| Crystal | System | Method | Remark | log₁₀ of the reaction probability per gas-surface collision at 300 °C, without blocking by the layer |
|---|---|---|---|---|
| reaction Mo(PhEt)2* → Mo(cyclo[C(CHCH3)CHCHCHCHCH])(PhEt)* + H* on Mo(110) precovered with 9.1 NH per nm² | 1.75 nm² cell, PhEt: ethylbenzene | harmonic transition-state theory on r²SCAN+rVV10//rev-vdW-DF2 | the same calculation in rev-vdW-DF2 missed its lab check on clean surfaces' barriers; the layer rearranges into a higher form than its reference, and a lower one may exist; any barrier to entering the layer is left out; may be too fast, as any rise to the separated fragments isn't counted | 0.0 |
| reaction Ru(dmbd)(CO)3* → Ru(dmbd)(CO)2* + CO* on Ru(0001) precovered with 0.6 dmbd per nm² | 1.59 nm² cell, dmbd: 2,3-dimethylbutadiene | harmonic transition-state theory on r²SCAN+rVV10//rev-vdW-DF2 | the same calculation in rev-vdW-DF2 missed its lab check on clean surfaces' barriers; may be too fast, as any rise to the separated fragments isn't counted | 0.0 |